First-principles data

optB88-vdW//r²SCAN+rVV10 gives bis(ethylcyclopentadienyl)ruthenium adsorbed on a full inhibitor layer of 1,2,4-triazole (bound by triazole + NH2* → C2H2N3* + NH3; 3.4 per nm²), less one molecule per cell, on amorphous Si3N4 film surface with NH2 and NH site densities of 4.3 and 4.3 nm⁻², respectively (1.16 nm² supercell) (remark: not checked against measurements; one patch of a glass that a learned potential made; the slab has a lower form) an adsorption energy for molecular (undissociated) adsorption, negative if favourable of -1.36 eV.

transition-state theory on optB88-vdW//r²SCAN+rVV10 gives butanethiol adsorbed on amorphous Si2N2O with 1.7 NH2, 3.4 OH and 3.4 NH per nm² (1.18 nm² cell) (remark: not checked against measurements; one patch of a glass that a learned potential made; the slab has a lower form) an Arrhenius E_a for molecular desorption at 250 °C of 0.75 eV, a log10(k_des/s⁻¹) for molecular desorption at 150 °C of 8.1, a log10(k_des/s⁻¹) for molecular desorption at 250 °C of 9.8, a log10(k_des/s⁻¹) for molecular desorption at 350 °C of 11.0 and a log10(k_des/s⁻¹) for molecular desorption at 450 °C of 11.8.

a collision-limit estimate on r²SCAN-D4//PBE0-D3(BJ) gives the gas-phase reaction MoO2(Me-amd)2 → MoO2(Me-amd) + Me-amd (Me-amd: N,N'-dimethylacetamidinato) (remark: not checked against measurements) an upper-limit estimate of log10(k_∞ / s⁻¹) at T = 200 °C of -9.5, an upper-limit estimate of log10(k_∞ / s⁻¹) at T = 300 °C of -4.2 and an upper-limit estimate of log10(k_∞ / s⁻¹) at T = 400 °C of -0.5.

r²SCAN+rVV10 gives B-doped wurtzite AlN with B on 16.7% of cation sites ((0001) epitaxial film, biaxial strain of 0%, alloy modelled by one Al40B8N48 SQS, spatially uniform P reversal passing through hexagonal BN-like layers) a P_s along c (ΔP/2) of 143.3 μC cm⁻², an average relative displacement of anions and cations on polarization reversal of 1.150 Å and a path-averaged dynamical charge of the anion of -2.97 e.

HSE06//r²SCAN+rVV10 gives initially bare α-MoO3(010), after replacing 3.1 O per nm² by 2 F each (1.29 nm² cell) (remark: a rebuilt layer, which a real surface needn't reach; the slab may be too thin) a vacuum level offset between the modified and unmodified surfaces (modified minus unmodified), referenced to the bulk-like region of the slab of -0.35 eV.

r²SCAN+rVV10//PBE0-D3(BJ) gives the gas-phase reaction ZrI3 → ZrI2 + I (remark: not checked against measurements; a ground state's spin is unsure) a molar reaction enthalpy at 298 K of 360.3 kJ mol⁻¹.

r²SCAN ΔSCF on r²SCAN+rVV10 geometries predicts that a C atom (bonded to 2 H and 2 C; one of 2 alike) of intact adsorbed butanal on dehydrated amorphous SiO2 surface exposing strained silicon atoms and bearing 1.4 free OH groups per square nanometer (surface concentration Γ = 0.69 nm⁻²) (remark: not checked against measurements; one small patch, and a learned potential made the glass; the surface is metastable, as it has a lower form; at best metastable, as a reacted form is lower) has a core-level C 1s binding-energy shift (relative to C bonded to 2 H and 2 C in gaseous butanal, 1.50 and 1.52 Å from its heavy neighbours) of 0.77 eV, an initial-state part of the C 1s shift (relative to C bonded to 2 H and 2 C in gaseous butanal, 1.50 and 1.52 Å from its heavy neighbours) of 1.55 eV and a final-state (screening) part of the C 1s shift (relative to C bonded to 2 H and 2 C in gaseous butanal, 1.50 and 1.52 Å from its heavy neighbours) of -0.78 eV.

rev-vdW-DF2 predicts that gaseous HfC10ClH30N3Si2, the monomer of Hf2(hmds)2(NMe2)4Cl2 (from the crystal with space group C2/c, 2 formula units per primitive cell) has a dipole moment μ of 2.52 D.